Simulation summary

tetragonal NbOCl3 (P42/mnm), P = 1.5 GPa
functional: r²SCAN+D3(BJ)
mean electron mass: 1.05 electron masses

orthorhombic Ca3SiSe (Imma), (001) biaxial strain, ε = -1%
functional: DFT (PBEsol)
mean electron mass: 0.53 electron masses

trigonal Zn2SeTe (P3m1)
functional: DFT (PBEsol)
mean electron mass: 0.08 electron masses

tetragonal MgSn3O4 (P4mm)
functional: DFT-LDA
mean electron mass: 0.50 electron masses

Li2TiWO6 (R3)
functional: DFT (PBEsol)
remark: doubtful
mean electron mass: 2.71 electron masses

tetragonal Sr3Hf2ZrO9 (P4/mmm)
functional: optB88-vdW
mean electron mass: 0.51 electron masses

orthorhombic GeSi3O8 (Pmmm), ε_[001] = -1.5%, uniaxial
functional: DFT (PBEsol)
mean electron mass: 0.43 electron masses

SnCdTe2, sheet
functional: rSCAN
mean electron mass: 0.31 electron masses

rhombohedral Li2HfWO6 (R3), lattice fixed to that of Li2TiWO6
functional: DFT (PBE)
remark: doubtful
mean electron mass: 1.57 electron masses

cubic InP (F-43m)
functional: WC
mean electron mass: 0.04 electron masses
measured: electron mass 0.078 m_e (zincblende)

trigonal Sc5AlN6 (P31m)
functional: r2SCAN meta-GGA
mean electron mass: 0.49 electron masses

rhombohedral InScZnO4 (R3m), (11-20) biaxial strain, ε = -0.8%
functional: DFT (PBE)
mean electron mass: 0.27 electron masses

TiMoN2O2 (C2/m), +1% biaxial strain in the (010) plane
functional: DFT (PBE)
mean electron mass: 0.92 electron masses

TiSi5N8 (R-3m)
functional: r2SCAN meta-GGA
mean electron mass: 0.71 electron masses

InNbO4 (Cmmm)
functional: r2SCAN meta-GGA
mean electron mass: 0.69 electron masses

triclinic Hf2ZrSn3N8 (P1)
functional: DFT (PBEsol)
mean electron mass: 0.27 electron masses

trigonal Pb6SSe2Te3 (P3m1)
functional: GLLB-SC
mean electron mass: 0.38 electron masses

trigonal Mg2HgPAs (P3m1)
functional: mBJ
mean electron mass: 0.24 electron masses

monoclinic Ga4Al2PAs5 (Cm), (100) biaxial strain, ε = -1.5%
functional: DFT (PBEsol)
mean electron mass: 0.11 electron masses

tetragonal KLaZr2O6 (I-42m), (100) biaxial strain, ε = +3%
functional: DFT (PBE)
mean electron mass: 1.37 electron masses

tetragonal CdSiP2 (I-42d)
functional: DFT (PBEsol)
mean electron mass: 0.34 electron masses

GaB3N3P (Pmm2)
functional: revPBE+D3(BJ)
mean electron mass: 0.64 electron masses

tetragonal YSc2AlN4 (I4/mmm), ε_[100] = +2%, uniaxial
functional: LAK
mean electron mass: 0.32 electron masses

tetragonal NaLaHfSnO6 (I-4), ε_[110] = +1.6%, uniaxial
functional: DFT (PBEsol)
mean electron mass: 0.58 electron masses